Calculated properties

Task: estimate the DFT-r2SCAN result for the Σ5 (110)/(7-10)[001] asymmetric tilt grain boundary in fcc Cu.
Answer: shortest copper-copper distance 2.31 Å